{"compound": "glassy InGaZnO4", "system": "O atom (neighbours Ga at 1.87 Å (which has 4 O), Zn at 1.96 Å (4 O), Zn at 2.14 Å (4 O), Ga at 2.24 Å (5 O)), quenched sample no. 6, free of defects, convolved with a 1 eV broadening function, energies calibrated on the observed peak of ZnO", "method": "LAK with a full core hole on r2SCAN geometries", "remark": "such values missed their lab check; a learned potential made the glass", "X-ray absorption onset E_onset at the O K edge (0.25 Mb criterion) [eV]": 532.40, "O K-edge XAS centroid (528–548 eV) [eV]": 538.25, "O K-edge XAS peak position (1st of 2 peaks) [eV]": 534.5, "energy position of oxygen K-edge XANES peak 2 of 2 [eV]": 544.2}